Calculated properties

* orthorhombic ScFeGe<sub>2</sub> (Pbam): r²SCAN partial DOS of Sc 3d states at E<sub>F</sub> per eV and Sc atom 0.51, partial DOS of Fe 3d states at E<sub>F</sub> per eV and Fe atom 0.77, partial DOS of Ge 4s states at E<sub>F</sub> per eV and Ge atom 0.021, partial DOS of Ge 4p states at E<sub>F</sub> per eV and Ge atom 0.17
* La3PtIn3Ge2 (P-62m): r²SCAN partial DOS of Ge 4p states at E<sub>F</sub> per eV and Ge atom 0.13
* triclinic CaAs<sub>3</sub> (P-1): r²SCAN partial DOS of Ca 3d states at E<sub>F</sub> per eV and Ca atom 0.005, partial DOS of As 4s states at E<sub>F</sub> per eV and As atom 0.001, partial DOS of As 4p states at E<sub>F</sub> per eV and As atom 0.021
* TlSe2Cl6 (C2/c): r²SCAN+rVV10 partial DOS of Tl 6s states at E<sub>F</sub> per eV and Tl atom 0.022, partial DOS of Tl 6p states at E<sub>F</sub> per eV and Tl atom 0.022, partial DOS of Se 4p states at E<sub>F</sub> per eV and Se atom 0.67, partial DOS of Cl 3p states at E<sub>F</sub> per eV and Cl atom 0.12
* Zr2Ru5ZnB2 (P4/mbm): r²SCAN partial DOS of Zr 4d states at E<sub>F</sub> per eV and Zr atom 0.48, partial DOS of Ru 4d states at E<sub>F</sub> per eV and Ru atom 1.02, partial DOS of Zn 3d states at E<sub>F</sub> per eV and Zn atom 0.069, partial DOS of B 2p states at E<sub>F</sub> per eV and B atom 0.12
* tetragonal La<sub>3</sub>Au<sub>2</sub> (P4/mbm): r²SCAN partial DOS of La 5d states at E<sub>F</sub> per eV and La atom 1.31, partial DOS of La 4f states at E<sub>F</sub> per eV and La atom 0.13, partial DOS of Au 5d states at E<sub>F</sub> per eV and Au atom 0.078
* CrNb2Te2Se4 (P1): r²SCAN+rVV10 partial DOS of Cr 3d states at E<sub>F</sub> per eV and Cr atom 0.19, partial DOS of Nb 4d states at E<sub>F</sub> per eV and Nb atom 1.49, partial DOS of Te 5s states at E<sub>F</sub> per eV and Te atom 0.003, partial DOS of Te 5p states at E<sub>F</sub> per eV and Te atom 0.23, partial DOS of Se 4p states at E<sub>F</sub> per eV and Se atom 0.19
* Hf4AlC3 (P63/mmc): r²SCAN partial DOS of Hf 5d states at E<sub>F</sub> per eV and Hf atom 0.24, partial DOS of Al 3p states at E<sub>F</sub> per eV and Al atom 0.14, partial DOS of C 2p states at E<sub>F</sub> per eV and C atom 0.031